Calculated properties

When cesium magnesium tin bromide (Cs2MgSnBr6) (Fm-3m) is calculated with r2SCAN+rVV10, the band center ε_4p − E_VBM of occupied Br states is -2.13 eV. We ran r2SCAN+rVV10 on BrHSU (R3m) and found that its band center ε_3p − E_VBM of occupied S states is -2.40 eV, its Br 4p orbital occupancy per atom is 5.1 and its band center ε_4p − E_VBM of occupied Br states is -3.79 eV.